Computed values

Mg3CdZn2O6 (P3m1, no. 156), V_Zn[0] (site 1 of 2), 36-site supercell; PBE (remark: doubtful: the moment doesn't fit the electron count, so bands are partly filled on this k-mesh); computed widest gap near the Fermi level 0.994 eV; computed gap between filled and empty levels 0.000 eV
CoFe (Cmmm, no. 65), (010) face, 10.0 Å thick layer; PBEsol; net magnetic moment 2.2 μB/atom
Ag4CaCdN2I2 (I4/mmm, no. 139); PBE; bulk modulus 62 GPa
RuCu2Al6 (P-3m1, no. 164), (10-10) face, 3.5 Å thick layer; PBE; mean distance to the nearest neighbour 2.437 Å; distance between the film's outermost nuclei 2.287 Å; shortest distance between two atoms 2.380 Å